Computed values

We ran DFT (PBEsol) on tetragonal AuRhSr4 in P4/mmm (1 + 1 superlattice) and found that its volume is 33 Å³/atom.
When KNaCu2Se2 in P-3m1 is calculated with HSE06 hybrid DFT, the hole mass (harmonic mean over directions) is 0.273 m_e.